DFT results

Compound	System	Functional	Result
RhF6 + HCOOH → Rh(HCOO)F5 + HF (gas-phase protonolysis)	-	ωB97X-D3(BJ)	d(H–F) of the new bond in the second product 0.93 Å; second-product Mayer bond order for the newly created H–F bond 0.97
the transition state of the gas-phase protolysis MoF5 + (CH3)3CNH2 → Mo((CH3)3CNH)F4 + HF	doublet path	ωB97X-D3(BJ)	length of the forming H–F bond 1.02 Å; forming-bond H-F Mayer BO 0.72
transition state for the gas-phase protolysis reaction TaH2F3 + H2 → TaH3F2 + HF	reaction path with 2S+1 = 1	ωB97X-D3(BJ)	length of the forming H–F bond 1.07 Å; forming-bond H-F Mayer BO 0.57
pre-reaction complex of the gas-phase protolysis TaF5 + CH3CH2OH → Ta(CH3CH2O)F4 + HF	S = 0	ωB97X-D3(BJ)	r_H–F (bond formed during the reaction) 2.35 Å; Mayer bond order (MBO) of the H–F bond created during the reaction 0.00